First-principles data

We ran r²SCAN+rVV10 on a (100)-oriented tetragonal CsCdAs surface (space group P4/nmm) (13.8 Å film) and found that its theoretical E_g is 0.72 eV.